SiClF$_{2}$(ads) → SiClF(ads) + F(ads) on tetragonal MoSi$_{2}$(110) (Mo/Si termination) was studied in harmonic transition-state theory on r2SCAN+rVV10//rev-vdW-DF2 (remark: the same calculation in rev-vdW-DF2 missed its lab check on barriers), where its log10 of the reverse rate coefficient in s⁻¹ per surface site at 300 °C, for unit coverages of the reacting species equals 10.4.